DFT results

r2SCAN+U predicts that CaVF5 (C2/c) has a C44 of 34.5 GPa, a C55 of 60.6 GPa, a C66 of 17.4 GPa, a C15 of 59.6 GPa, a C25 of -20.5 GPa and a C35 of -24.0 GPa.
r2SCAN gives orthorhombic RuRh₅Al₆ (Immm) a C11 of 387 GPa, a C12 of 130 GPa, a C13 of 135 GPa, a C22 of 390 GPa, a C23 of 131 GPa and a C33 of 387 GPa.
r2SCAN+rVV10 predicts that SnIrS3 (P21/m) has a C46 of 2.8 GPa.
r2SCAN+rVV10 predicts that triclinic C₅H₁₀N₃O₄P (P1̄) has a C44 of 8.8 GPa, a C55 of 12.3 GPa, a C66 of 5.0 GPa, a C14 of 4.9 GPa, a C15 of 3.1 GPa and a C16 of 1.3 GPa.